PBEsol gives the (110) surface of Pd4NiIn5 (P4/mmm) (4.5 Å film) a work function of 4.5 eV.